Calculated properties

formula; space group; case; functional; remark; result
TaAu3Zn2; P4/mmm; using the TaCu3Zn2 cell parameters; DFT (LDA); -; electronic DOS in a window of about ±0.2 eV centered on the Fermi energy 0.335 states/eV per atom
In4S4TeSe; Imm2; -; DFT-HSE06; -; calculated band gap 2.42 eV
CuAuGaBO4; I-4; -; MS1; -; electronic DOS in a window of about ±0.2 eV centered on the Fermi energy 0.637 states/eV per atom
BaMg2Sb2; I4/mmm; -; vdW-DF2; -; calculated band gap 0.61 eV
HfTi3C2As2; P3m1; -; MACE-MPA-0 (machine-learned potential); -; bulk modulus K 169 GPa
InPS2Se2; C2; -; DFT-PBEsol; without LO-TO splitting; top zone-centre optical mode 532 cm^-1
CaSnSSe; Pmm2; -; DFT-PBEsol; -; V/N 24.6 Å³ per atom
CaIrRuSi2; I-4m2; -; DFT-HSE06; -; bulk modulus K 139 GPa